| formula | symmetry | functional | result |
|---|---|---|---|
| Na2MnInSe4 | #10 | r2SCAN | dNN(Mn–Se) 2.61 Å; dNN(In–Se) 2.73 Å; dNN(Na–Se) 2.95 Å |
| MgCu6Al6 | #71 | r2SCAN | optical absorption per unit volume of a small spherical particle in water between 400 and 700 nm 10 μm²/μm³; optical absorption per unit volume of a small spherical particle in water between 700 and 1350 nm 3.5 μm²/μm³ |
| Rh3PdGe2 | Pmc21 | r2SCAN | elastic modulus c11 297 GPa; elastic modulus c12 186 GPa; elastic modulus c13 167 GPa; elastic modulus c22 318 GPa; elastic modulus c23 172 GPa; elastic modulus c33 195 GPa |
| Pd9Ag2Sb | P4/mmm | r2SCAN | unscreened free-electron (Drude) plasma energy 3.23 eV; minimum unscreened ħω_p over polarizations 3.10 eV; localised surface plasmon Q factor (−ε1/ε2) for 633 nm light 0.55; solar absorptance of an opaque sample 32 %; visible transmittance T_vis at a film thickness of 10 nm 25 %; bandwidth of hyperbolic dispersion 0.00 eV |
| Na2VAs2 | #72 | HSE06 | calculated band gap 1.0 eV |
| KH7C3O3 | #12 | r2SCAN+rVV10 | density of states effective mass of holes 3.0 m_e; valence band effective density of states Nv at 300 K 1.3e+20 per cm³; energy separation between the two highest valence bands 0.03 eV |
| Nd2Ni2Al | Immm | r2SCAN | Im ε_inter at ħω = 0.5 eV 73; Im ε_inter at ħω = 0.75 eV 49; Im ε_inter at ħω = 1 eV 39; Im ε_inter at ħω = 1.25 eV 35; Im ε_inter at ħω = 1.5 eV 25; Im ε_inter at ħω = 2 eV 23 |
| Sr4CaYCu4Ga2O14 | #5 | r2SCAN | average Sr Bader charge 1.61 e; average Ca Bader charge 1.58 e; average Y Bader charge 2.23 e; average Cu Bader charge 1.12 e; average Ga Bader charge 1.84 e; average O Bader charge -1.32 e |
| Ba2GaSbAs | #11 | r2SCAN+rVV10 | average volume per atom 34 Å^3/atom |
| beta-Sn2P2O7 | P-1 | r2SCAN + SOC | Eg (r2SCAN+SOC) 3.37 eV |
| Y3CoSn | #11 | r2SCAN | average atomic basin volume of yttrium from Bader analysis 19.6 Å³; average atomic basin volume of cobalt from Bader analysis 24.9 Å³; average atomic basin volume of tin from Bader analysis 45.4 Å³ |
| LiSc(CN2)2 | #60 | r2SCAN | effective mass of electrons along the crystallographic a axis 0.92 m_e; me*[001] 5.8 m_e; electron effective mass along b 5.9 m_e |